## F-decorated O vacancy near the interface of amorphous HfO2 on amorphous InGaZn4O7, 0.1 Å into the a-InGaZn4O7 from interface 2
r2SCAN results
remark: one site in one model; a lower structure may be missing; not checked against measurements
E_b(F) at E_F = E_V of a-InGaZn4O7 (vs. free F atom, E_b > 0 means bound): 3.81 eV
energy released on binding a free F atom, with the Fermi level at mid-gap of amorphous InGaZn4O7: 4.48 eV
energy gain on capture of a free F atom (positive if bound), Fermi level at the a-InGaZn4O7 conduction band minimum: 5.14 eV